Calculations on GaAlSb2 (R3m) (-0.75% uniaxial strain along [0001]) with DFT-PBEsol (remark: without LO-TO splitting) yield a highest phonon wavenumber at q = 0 (without LO–TO splitting) of 320 cm⁻¹.